Crystal & Space group & System & Functional & Theoretical band gap [eV] & lab value \\
\hline
tetragonal CsK$_{2}$AsO$_{4}$ & I$\bar{4}$2m, No. 121 & - & rSCAN & 4.14 & - \\
tetragonal Gd$_{3}$Co$_{2}$Zn & P4/mmm, No. 123 & - & r²SCAN & 0.00 & - \\
HfPdCo & I4mm & - & PBEsol+SOC & 0.00 & - \\
triclinic Na$_{2}$HPSe$_{4}$ & P1, No. 1 & cell parameters taken from Cu$_{2}$HPSe$_{4}$ & evGW@r²SCAN & 3.19 & - \\
hexagonal CuNiSn & P$\bar{6}$2m, No. 189 & cell parameters taken from PdNiSn & HSE & 0.00 & - \\
monoclinic LaY$_{2}$Sc$_{3}$O$_{9}$ & Cm, No. 8 & - & HSE & 4.91 & - \\
monoclinic ZrTi$_{4}$Ir & C2/m, No. 12 & under biaxial strain of +2.25% in the (001) plane & r²SCAN & 0.00 & - \\
HfCoSi & R-3m & - & optB86b-vdW & 0.00 & - \\
orthorhombic Zr$_{4}$Ti$_{2}$NbBi & Amm2, No. 38 & - & HSE12s & 0.00 & - \\
rhombohedral La$_{2}$NiAlO$_{6}$ & R$\bar{3}$, No. 148 & ferromagnetic (10$\bar{1}$0) planes stacked antiferromagnetically & r²SCAN & 0.82 & - \\
PbO2 & Pnma & +3% uniaxial strain along [010] & BEEF-vdW & 0.00 & unstrained PbO2 (β, P42/mnm): optical gap 1.7 eV \\
tetragonal HfRhIn$_{5}$ & P4/mmm, No. 123 & external pressure of 1 GPa & vdW-DF-cx & 0.00 & - \\
monoclinic C$_{6}$H$_{16}$ClIN$_{2}$Zn & C2/c, No. 15 & external pressure of 2 GPa & HSEsol & 5.92 & - \\
hexagonal WTa$_{2}$S$_{4}$Se$_{2}$ & P$\bar{6}$m2, No. 187 & - & DFT-LDA & 0.00 & - \\
monoclinic Al$_{2}$SeSCl$_{2}$ & Pm, No. 6 & +2.4% strain along the [010] axis, no transverse cell relaxation & MN12-SX & 4.67 & - \\
Li3GaH6 & C2/m & - & HSE & 2.02 & - \\
rhombohedral PbMg$_{4}$SSe$_{4}$ & R3m, No. 160 & cell parameters taken from PbCd$_{4}$SSe$_{4}$ & GGA-PBEsol & 1.26 & - \\
triclinic C$_{10}$HgMn$_{2}$O$_{10}$ & P$\bar{1}$, No. 2 & - & HSE & 3.76 & - \\
monoclinic Sr$_{2}$Au$_{6}$Sn & C2/m, No. 12 & - & WC & 0.00 & - \\
In3GaAl2Sb6 & C222 & - & GW (G0W0 from HSE06) & 1.06 & - \\
InGa3PAs3 & Pmm2 & - & r²SCAN & 0.77 & - \\
trigonal Tl$_{2}$Bi$_{2}$Se$_{5}$ & P$\bar{3}$m1, No. 164 & - & DFT-LDA & 0.00 & - \\
SnPd4In & Cmmm & - & HSE & 0.00 & - \\
thoreaulite (Ta$_{2}$SnO$_{6}$) & - & -1% axial strain in the [010] direction & MS0 & 2.33 & - \\